Computed values

Within r2SCAN+rVV10, a surface Si atom (bonded to 3 Si, and to F of the adsorbate; 2.0 Å below the adsorbate-free surface's top heavy atom) beside reacted ClF3 (split into ClF (with no bond to the surface), CH3F (with CH3 from the slab, with no bond to the surface) and F (on Si)) on Si(111) with CH₃ chemisorbed on all top-layer Si atoms, one per atom (surface coverage 0.87 nm⁻²) (remark: other products may be lower) is found to have an internuclear distance of the silicon-silicon bond of 2.35 angstrom and a d(Si–F_ads) of 1.64 angstrom.